{"compound": "Rb2VAs2", "space_group": "Ibam", "system": "Ta substituting for V, 1 in 6", "method": "r2SCAN+rVV10", "remark": "doubtful: it includes the strain energy of another functional's geometry", "substitutional energy [eV]": 0.1}
{"compound": "IrNi", "space_group": "No. 166", "system": "Pt_Ni, sublattice concentration 1/16", "method": "LDA", "remark": "doubtful: it includes the strain energy of another functional's geometry", "substitutional energy [eV]": 0.1}
{"compound": "Ti2Rh4Ni2B", "space_group": "I4/mmm", "system": "Hf substituting for Ti, 1 in 8", "method": "rev-vdW-DF2", "remark": "doubtful: it includes the strain energy of another functional's geometry", "substitutional energy [eV]": -0.7}
{"compound": "Hf₂TiInC", "space_group": "No. 10", "system": "Sc_Hf, sublattice concentration 1/12", "method": "PET-OMat-S (machine-learned potential)", "substitutional energy [eV]": -0.4}
{"compound": "RbC₂O₂", "space_group": "No. 2", "system": "N_C, sublattice concentration 1/12", "method": "PET-OMat-S+D3(BJ) (machine-learned potential)", "remark": "doubtful: it relaxed to a cell whose proportions differ from the given one's by over 8%", "substitutional energy [eV]": 1.2}
{"compound": "Chevrel-phase Mo₃Te₄", "system": "I_Te (3-fold site), sublattice concentration 1/16", "method": "LDA", "substitutional energy [eV]": -0.7}
{"compound": "AlN", "space_group": "No. 160", "system": "P_N (site 2 of 5), sublattice concentration 1/35", "method": "SCAN", "remark": "doubtful: it includes the strain energy of another functional's geometry", "substitutional energy [eV]": 4.5}
{"compound": "Tl₂PbZrSe₄", "space_group": "No. 15", "system": "Sc_Zr, sublattice concentration 1/4", "method": "vdW-DF3-opt2", "remark": "doubtful: it includes the strain energy of another functional's geometry", "substitutional energy [eV]": -0.1}
{"compound": "InGa₄AlP₆", "space_group": "No. 5", "system": "Mg_In, sublattice concentration 1/4", "method": "r2SCAN", "substitutional energy [eV]": 0.4}
{"compound": "MgZn₇O₈", "space_group": "No. 160", "system": "Ni_Zn (site 4 of 7), sublattice concentration 1/21", "method": "PBEsol", "substitutional energy [eV]": 2.4}
{"compound": "SnGe₈C", "space_group": "No. 8", "system": "Al_Ge (site 4 of 8), sublattice concentration 1/24", "method": "PET-OMAD-S (machine-learned potential)", "substitutional energy [eV]": 0.4}
{"compound": "Y₅Ir₃", "space_group": "No. 193", "system": "Lu_Y (14-fold site), sublattice concentration 1/20", "method": "MACE-MPA-0 (machine-learned potential)", "substitutional energy [eV]": -0.3}
{"compound": "Ti₂Si₃", "space_group": "No. 69", "system": "vanadium dopant on a titanium site (11-fold site), sublattice concentration 1/12", "method": "SevenNet-l3i5 (machine-learned potential)", "substitutional energy [eV]": 1.0}
{"compound": "BaOsF₆", "space_group": "No. 166", "system": "Y_Ba, sublattice concentration 1/4", "method": "r2SCAN+rVV10", "substitutional energy [eV]": 0.6}
{"compound": "In₂Ga₄As₃Sb₃", "space_group": "No. 157", "system": "Si_As, sublattice concentration 1/9", "method": "PBEsol", "substitutional energy [eV]": 1.1}
{"compound": "Mg₂CdZn₂Te₅", "space_group": "No. 119", "system": "Ag_Mg, sublattice concentration 1/10", "method": "r2SCAN", "substitutional energy [eV]": 2.7}